Simulation summary

Zr2Fe3Ge (P6_3/mmc), (20-21) facet / r²SCAN / surface energy γ: 2.23 J/m2